r²SCAN+D3(BJ) gives tetragonal O5VW [No. 85] (remark: doubtful: two programs disagree under rVV10) a lattice parameter c of 4.252 angstrom. HISS predicts that Ga5AlN4P2 [P3m1] has a density of electronic states g(E) within roughly 0.4 eV on either side of the Fermi level of 0.019 states/eV per atom. MACE-MPA-0 (machine-learned potential) gives tetragonal AlGa2N4Sc [No. 115] an elastic stiffness constant C44 of 66.66 GPa, a Hill-averaged Poisson ratio of 0.310, a longitudinal sound speed in the polycrystalline material of 7.179 km s⁻¹, a polycrystalline transverse sound velocity of 3.767 km s⁻¹ and a θD^el of 547.1 K. SCAN+rVV10 gives tetragonal CdMg4Rh [No. 123] a volume per atom of 18.4 Å^3/atom. r²SCAN+SOC predicts that tetragonal AlBaCuSi2 [No. 119] (uniaxial ε_[001] = +1.6%, ε⊥ = 0) has a density of electronic states g(E) within roughly 0.2 eV on either side of the Fermi level of 0.215 states/eV per atom, a strain energy per atom of 2.020 meV/atom and a uniaxial stress σ (positive in tension) of 1.905 GPa. PBEsol predicts that rhombohedral InLaTe2 [No. 160] (uniaxial [11-20] strain of +1%) (remark: doubtful) has a mean clamped-ion dielectric constant of 12.23 and a polarization-averaged long-wavelength refractive index of 3.497. r²SCAN+rVV10 gives cubic InIr2Mg [No. 225] a volume per atom of 15.7 Å^3/atom. PBEsol predicts that tetragonal Mg4NiRh [No. 97] (remark: doubtful) has a density of electronic states g(E) within roughly 0.2 eV on either side of the Fermi level of 0.471 states/eV per atom. HSE06 predicts that rhombohedral As2Cs2K2Zn [No. 166] has a computed minimum direct band gap of 1.556 eV. RPA@r²SCAN predicts that monoclinic HgPbS2 [No. 12] has a heat of formation of -0.40 eV per atom. LDA predicts that Ge3BiGaTe6 [R3m] has a density of electronic states g(E) within roughly 0.4 eV on either side of the Fermi level of 0.331 states/eV per atom. r²SCAN gives trigonal AlLuSi2 [No. 164] a bulk resistivity at room temperature of 23.7 micro-ohm cm.